DFT results

Calculations on orthorhombic YRhAuIn (Pmmm, orthorhombic) with HSE06 yield a density of states within about 0.2 eV of the Fermi level of 0.368 states/eV per atom and a mean Fermi velocity of 7.368 10⁵ m/s.
With r2SCAN, we obtain for Ru5Al2 (R-3m) (on the lattice of Fe5Al2) a density of states within about 0.2 eV of the Fermi level of 0.626 states/eV per atom, a spin polarisation near the Fermi level of 4.94 % and a largest spin moment on one atom of 1.300 μB.
With PBEsol, we obtain for MgZr3 (Cmcm) a density of states within about 0.2 eV of the Fermi level of 1.166 states/eV per atom, a shear modulus (Hill average) of 24.10 GPa, a Young's modulus (Hill average) of 65.84 GPa, a Poisson's ratio (Hill average) of 0.366, a longitudinal speed of sound in a polycrystal of 4.507 km/s and a transverse speed of sound in a polycrystal of 2.074 km/s.
Calculations on trigonal Ba2AlAu (P3m1, trigonal) (in the Ba2MgAu lattice) with LDA yield a density of states within about 0.2 eV of the Fermi level of 1.187 states/eV per atom and a mean Fermi velocity of 2.467 10⁵ m/s.
With HSE06, we obtain for rhombohedral La2Cu (R-3m, rhombohedral) a density of states within about 0.2 eV of the Fermi level of 1.048 states/eV per atom and a mean Fermi velocity of 3.818 10⁵ m/s.
Calculations on cubic TiTaCr4 (F-43m, cubic) (ε_biax = +2% in the (110) plane) with r2SCAN yield a density of states within about 0.2 eV of the Fermi level of 0.580 states/eV per atom, an energy relative to the unstrained cell of 12.03 meV/atom and a mean in-plane stress, positive in tension of 6.954 GPa.
Calculations on tetragonal Hf2TaWC4 (I4/mmm, tetragonal) with PBEsol yield a density of states within about 0.2 eV of the Fermi level of 0.280 states/eV per atom, a shear modulus (Hill average) of 218.5 GPa, a Young's modulus (Hill average) of 529.8 GPa, an elastic constant C11 of 674.9 GPa, an elastic constant C12 of 130.2 GPa and an elastic constant C13 of 114.3 GPa.
With r2SCAN+SOC, we obtain for tetragonal RuCu (P4/nmm, tetragonal) a density of states within about 0.2 eV of the Fermi level of 0.819 states/eV per atom and a mean Fermi velocity of 4.437 10⁵ m/s.
Calculations on rhombohedral AgZn2Ga (R3m, rhombohedral) (shear strain of +1.12% between the [1-100] and [11-20] directions) with optB86b-vdW yield a density of states within about 0.2 eV of the Fermi level of 0.280 states/eV per atom and a mean Fermi velocity of 9.916 10⁵ m/s.
Calculations on tetragonal YScGa (P4/nmm, tetragonal) (in the YScSn lattice) with PBEsol yield a density of states within about 0.2 eV of the Fermi level of 1.556 states/eV per atom, a Drude plasma energy (mean over directions) of 2.206 eV, a Drude plasma energy (in the basal plane) of 2.348 eV, a Drude plasma energy (along c) of 1.891 eV, a resistivity times mean free path, ρλ (mean over directions) of 19.95 10⁻¹⁶ Ω m² and a resistivity times mean free path, ρλ (in the basal plane) of 17.79 10⁻¹⁶ Ω m².
With v2-sregTM, we obtain for Ti2TaNbN4 (P3m1) a density of states within about 0.2 eV of the Fermi level of 0.403 states/eV per atom.
Calculations on tetragonal La4SnSe3 (I4/mmm, tetragonal) (uniaxial strain ε = -0.8% along [100]) with SG4 yield a density of states within about 0.2 eV of the Fermi level of 0.434 states/eV per atom, an energy relative to the unstrained cell of 1.025 meV/atom and a uniaxial stress, positive in tension of -1.396 GPa.
With PBEsol, we obtain for tetragonal TiTaIn2 (P4/mmm, tetragonal) a density of states within about 0.2 eV of the Fermi level of 0.617 states/eV per atom, a shear modulus (Hill average) of 59.18 GPa, a Young's modulus (Hill average) of 153.9 GPa, an elastic constant C11 of 250.5 GPa, an elastic constant C12 of 50.65 GPa and an elastic constant C13 of 94.38 GPa.
Calculations on cubic PtAg3 (Pm-3m, cubic) (ε_biax = +1% in the (111) plane) with PBEsol yield a density of states within about 0.2 eV of the Fermi level of 0.328 states/eV per atom, a mean Fermi velocity of 8.560 10⁵ m/s, an energy relative to the unstrained cell of 2.112 meV/atom and a mean in-plane stress, positive in tension of 2.196 GPa.
With rVV10, we obtain for trigonal TiZrTaSe6 (P3m1, trigonal) (ε_biax = +1.5% in the (0001) plane, all other strains zero) a density of states within about 0.2 eV of the Fermi level of 0.442 states/eV per atom, an energy relative to the unstrained cell of 4.331 meV/atom and a mean in-plane stress, positive in tension of 1.845 GPa.
Calculations on orthorhombic RuB (Immm, orthorhombic) with HSE06 yield a density of states within about 0.2 eV of the Fermi level of 0.235 states/eV per atom and a mean Fermi velocity of 7.715 10⁵ m/s.
With HSE03, we obtain for tetragonal YSi2 (I4/mmm, tetragonal) a density of states within about 0.2 eV of the Fermi level of 0.300 states/eV per atom and a mean Fermi velocity of 9.029 10⁵ m/s.
Calculations on monoclinic NiFe5 (P2/m, monoclinic) with HISS yield a density of states within about 0.2 eV of the Fermi level of 0.241 states/eV per atom, a spin polarisation near the Fermi level of -18.27 % and a largest spin moment on one atom of 3.260 μB.
With HISS, we obtain for δ-Al3Ni2 (uniaxial strain ε = -3% along [11-20]) a density of states within about 0.2 eV of the Fermi level of 0.191 states/eV per atom, an energy relative to the unstrained cell of 8.835 meV/atom and a uniaxial stress, positive in tension of -7.251 GPa.
Calculations on tetragonal HfZr2Cu (P4/mmm, tetragonal) (ε_biax = +0.8% in the (001) plane) with LDA yield a density of states within about 0.2 eV of the Fermi level of 0.818 states/eV per atom, a mean Fermi velocity of 3.056 10⁵ m/s, an energy relative to the unstrained cell of 1.009 meV/atom and a mean in-plane stress, positive in tension of 1.029 GPa.
Calculations on TiPt5P (P4/mmm) (+1.5% shear strain between [110] and [001]) with r2SCAN yield a density of states within about 0.2 eV of the Fermi level of 0.571 states/eV per atom, an energy relative to the unstrained cell of 0.615 meV/atom and a shear stress of 0.860 GPa.
Calculations on tetragonal Ta2VPt (P4/mmm, tetragonal) with rev-vdW-DF2 yield a density of states within about 0.2 eV of the Fermi level of 0.923 states/eV per atom and a mean Fermi velocity of 3.573 10⁵ m/s.
Calculations on hexagonal NaRh3B (P6/mmm, hexagonal) (in the NaPt3B lattice) with r2SCAN+SOC yield a density of states within about 0.2 eV of the Fermi level of 1.002 states/eV per atom.
Calculations on tetragonal BaCa2LaAu (P4/mmm, tetragonal) with HSE06 yield a density of states within about 0.2 eV of the Fermi level of 0.839 states/eV per atom.